thermal ALD of NbSi2 on Si-terminated NbSi2(10-12) using NbI5 and then SiH3CH3 (doses: 10 Pa for 2 s then 100 Pa for 10 s, with 5 s purges) was studied in a mean-field microkinetic model on optB88-vdW//rev-vdW-DF2 (worse than guessing on published processes) (remark: this model missed its lab check; some by-products' volatility is assumed; saturation is unsure, as dense layers rebuild the surface; no growth of NbSi2, with solid NbC favoured; that may be false, as this functional puts deposition too far uphill), where its net per-cycle Nb growth at 100 °C equals 0.00 atoms/nm² and its net per-cycle Si growth at 100 °C equals 0.00 atoms/nm².